First-principles data

1. Al$_{2}$Tl$_{2}$SeS$_{3}$ [No. 12]: DFT-PBEsol Tl-site bond length averaged over the 5 nearest neighbours 3.369 angstrom